Simulation summary

scheelite-type HfSiO4 [I41/a] / G0W0 from r2SCAN (with r2SCAN's spin-orbit coupling added) / calculated minimum direct band gap (G0W0+SOC) 7.69 eV / smallest vertical gap minus band gap by single-shot GW including spin-orbit effects 0.16 eV
ordered Sr₀.₅Ca₀.₅O₂ [P4/mmm] / r²SCAN / mean atomic volume 13.0 Å^3/atom
O₂₄RuTi₁₁ [C222] / r2SCAN+U / calculated electronic band gap 0.42 eV
Zr8Si7Te9 [P-4m2] / r2SCAN+rVV10 / ρ_calc 6.23 g cm⁻³ / energy above the convex hull of competing phases 32 meV atom⁻¹ / cohesive energy 5.24 eV atom⁻¹ / DOS at the Fermi level 0.24 per eV per atom
Al₂CaPt₂ [I4/mmm] / r²SCAN / formation energy from the elements -0.96 eV atom⁻¹
Ag₂BeSe₄Sn [I4̄], (110) face / the study of adsorption in HSE06+D4 (starting from r2SCAN+rVV10's structures) / HSE06-D4 E_ad of O 1.09 eV / HSE06-D4 E_ad of S -0.42 eV / oxygen adsorption energy minus sulfur adsorption energy using HSE06 with the D4 dispersion correction 1.51 eV
glaserite-type K₃O₈ScV₂ / r²SCAN / compression modulus 56 GPa
Cl₁₅Li₃₁MnO₈S [Cm] / r²SCAN / compression modulus 45 GPa
Ti9Ru15Ge8 [Amm2] / r²SCAN / compression modulus 238 GPa
AlCu₄Sr [Cmmm] / r²SCAN / elastic shear modulus 36 GPa / modulus of elasticity 95 GPa
NaO₂Zr₂ [R3̄m], (0001) face / r²SCAN / work function Φ 2.61 eV
NaO₄TiV [Pnma], (001) face / PET-MAD, on structures that it relaxed and DFT didn't (remark: on (001), next to V) / NH₃ dissociation barrier starting from the gas-phase molecule, with energies and relaxed structures from a machine-learned interatomic potential 1.20 eV / activation energy for NH₃* dissociation (ML potential energies and geometries) 1.90 eV / E_TS for NH₃ dissociation (relaxed and evaluated with an ML potential) 1.20 eV / machine-learned force field (MLFF) energy of side-by-side NH₃ dissociation products at MLFF-optimized geometries 0.39 eV
half-Heusler niobium iron antimonide, (111) face, NM calculation / r²SCAN (remark: may be polar) / surface energy per unit area 2.06 J/m2
AsRbS₆ [Pc], NM calculation / r2SCAN+rVV10 / formation energy from the elements -0.36 eV atom⁻¹
Hf3Ir2CuInSb2 [Imm2] / r²SCAN / ρ_calc 12.05 g cm⁻³ / energy above the convex hull of competing phases 28 meV atom⁻¹ / cohesive energy 5.72 eV atom⁻¹
B₂Co₂La [I4/mmm] / r²SCAN / elastic shear modulus 87 GPa / modulus of elasticity 218 GPa
Ag₂Pt₃ [Cmcm] / r²SCAN / magnetic moment per atom 0.00 μB per atom
LaInN2 [R-3m] / HSE06 / calculated smallest direct gap 2.68 eV / calculated band gap in the presence of spin-orbit coupling 1.92 eV
Mg₄N₂₀ReTi₁₅ [P2/m], neutral N vacancy, in the nitrogen-rich limit / r²SCAN / ΔE_f 0.25 eV
Al₂CsGaSb₂Se₂ [I4̄m2] / r2SCAN+rVV10 / ρ_calc 4.65 g cm⁻³ / energy above the convex hull of competing phases 93 meV atom⁻¹ / cohesive energy 3.49 eV atom⁻¹
Ba₈O₂₃Pd₈ [P1̄], NM calculation / r²SCAN / calculated electronic band gap 0.87 eV
ordered Ga₀.₅Al₀.₅N [P3m1], (112̄0) face / r²SCAN / surface energy per unit area 2.21 J/m2
InSe [C2/m] / r2SCAN+rVV10 / ρ_calc 5.52 g cm⁻³ / energy above the convex hull of competing phases 27 meV atom⁻¹ / cohesive energy 3.30 eV atom⁻¹; vs expt.: InSe (rhombohedral, R3m): density = 5.59 g/cm³
Be₃F₄N₄O₄W [Pna2₁] / r²SCAN / formation energy from the elements -2.23 eV atom⁻¹
Ru₂SbTaTeZr [P4̄m2] / r²SCAN / magnetic moment per atom 0.00 μB per atom
B₂₆Be₂HfMg₃ [P1̄] / HSE06 / calculated smallest direct gap 1.12 eV / calculated band gap in the presence of spin-orbit coupling 1.05 eV
LaNiZn [C2/m], (001) surface, no spin / r²SCAN / work function Φ 2.53 eV
Cu₃H₂NiRu₄ [P3m1] / r²SCAN / magnetic moment per atom 0.00 μB per atom
yttrium oxytelluride (Y₂O₂Te) [I4/mmm] / HSE06 / calculated smallest direct gap 3.06 eV
Al₃Ca [R3̄m], (112̄0) face / r²SCAN / work function Φ 4.00 eV
As₂K₃S₂₂Sm₅Sr₁₆ [Cm] / r2SCAN+rVV10 (remark: 4f moments left out) / magnetic moment per atom 0.00 μB per atom
Ni₇PdSi₈ [P1̄], (11̄1) face, NM calculation / r²SCAN / surface energy per unit area 1.68 J/m2